First-principles data

| crystal | symmetry | method | result |
|---|---|---|---|
| Ag2Y2Te3Se | #164 | MACE-MPA-0 (machine-learned potential) | incompressibility 48 GPa |
| IrMn3TiHf3 | #47 | DFT-PBEsol | Hf4Mn3Ir–Ti4Mn3Ir mixing energy (Pmmm endmembers as reference) 26.91 meV/atom; polycrystalline Poisson's ratio ν (Hill average) 0.314; longitudinal sound velocity v_l (polycrystalline) 4.785 km s⁻¹; aggregate shear-wave velocity V_S 2.492 km s⁻¹; Debye temperature from elastic constants 335.7 K |